Within GGA-PBE, a (001)-oriented surface of HfN$_{2}$V in Pmmn, #59 (15.3 Å slab) is found to have a density of states N(E) averaged over approximately E$_{F}$ ± 0.2 eV of 0.520 states/eV per atom.

Within GGA-PBE, the (110) surface of RuCoAl2 in P4/mmm (4.1 Å film) is found to have a density of states N(E) averaged over approximately E$_{F}$ ± 0.2 eV of 1.441 states/eV per atom.